DFT results

InGaAsSb [Pmm2], Cd dopant on an In site, 25% Cd doping, -1.5% biaxial strain in the (001) plane ({001} in the parent tetragonal cell) by PBE+D3 => calculated energy of the lowest unoccupied state relative to the highest occupied state 0.000 eV
HfMoN₂ [P-6m2], (11-20) facet, 5.9 Å thick film by vdW-DF-C09 (remark: doubtful: it includes the strain energy of another functional's geometry) => surface energy 2.24 J/m²
MgTe, (11-20) film, about 9 Å thick, with S for the outermost Te by HSE06 => calculated direct gap Eg,dir 3.584 eV
ZrO2 [P42/nmc], (100) surface, 9.0 Å film by HSE06@PBE => electron affinity 1.38 eV; vs measured: ZrO2 (phase not stated): electron affinity = 2.07 eV
AsSbSeTe₂ [Imm2] by PBE (remark: doubtful: it includes the strain energy of another functional's geometry) => formation energy 0.08 eV atom⁻¹
Zn₄SnSiGe₂N₈ [P1] by PBEsol => formation energy -0.40 eV atom⁻¹
Ta2O5 [Cmmm] by PW91 => calculated largest gap near EF 2.194 eV, calculated energy of the lowest unoccupied state relative to the highest occupied state 2.194 eV; vs measured: Ta2O5 (phase not stated): band gap = 4.0 eV
wurtzite SiGe [P6₃mc], (10-10) facet, film thickness: 16.9 Å, termination: H by r2SCAN => surface energy referenced to the bulk and molecular H₂ 0.225 J/m²
FeNi₂Zn [Pmmm] by PBEsol => mean atomic volume 11.2 Å³/atom
Cd₂HgZn₂S₅ [R3m] by MACE-MPA-0 (machine-learned potential) => formation energy -0.58 eV atom⁻¹
SrTiO₃ [P4/mmm], N dopant on an O site (site 2 of 2), doped at 1 in 18, biaxially strained by +1.5% in the (001) plane by PBEsol => calculated largest gap near EF 1.106 eV, calculated energy of the lowest unoccupied state relative to the highest occupied state 0.198 eV; vs measured: undoped SrTiO3 (cubic perovskite): band gap = 3.3 eV (stated as direct at zone centre)
Ga3AlN4 [P3m1], (11-20) surface, 6.4 Å film by PET-OMAD-S (machine-learned potential) => surface energy 1.92 J/m²
CrNi₃ [P-6m2], (11-20) facet, 4.9 Å thick film by PBEsol (remark: doubtful) => magnetic moment per atom 0.50 Bohr magnetons per atom
CdCl₂, neutral vacancy on the Cl sublattice in a sheet, in the cadmium-rich limit, using a cell of 36 atoms by PBEsol => formation enthalpy 1.68 eV
MgSiO₃ [C2/m], (100) facet, 18.5 Å thick film by PBE+D3(BJ) => electron affinity 3.11 eV
HfSi₅N₈ [I-4], neutral Li at an interstitial site, 28-atom simulation cell by GFN1-xTB (tight binding) => calculated largest gap near EF 2.308 eV, calculated energy of the lowest unoccupied state relative to the highest occupied state 0.000 eV